{"formula": "HfSb2Sr", "sg": "R3m", "xc": "r²SCAN+rVV10", "calculated band gap [eV]": 0.00}
{"formula": "Sr4CeTh3P8", "sg": "R-3m", "xc": "DFT-HSE06", "calculated band gap [eV]": 0.95}
{"formula": "Ca4PrO(BO3)3", "sg": "Cm", "xc": "DFT-HSE06", "remark": "4f levels left out", "calculated band gap [eV]": 6.08}
{"formula": "Ba6OSi2", "sg": "P2_1/c", "xc": "DFT-HSE06", "calculated band gap [eV]": 0.33}
{"formula": "AuLu2", "sg": "Pnma", "xc": "DFT-r2SCAN", "calculated band gap [eV]": 0.00}
{"formula": "Br5FrTl4", "sg": "Immm", "xc": "DFT-HSE06", "calculated band gap [eV]": 3.27}
{"formula": "AsLa4NSe2", "sg": "P2/m", "xc": "r²SCAN+rVV10", "calculated band gap [eV]": 0.00}
{"formula": "K3NaNp2Te6", "sg": "C2/m", "xc": "DFT-HSE06", "calculated band gap [eV]": 1.68}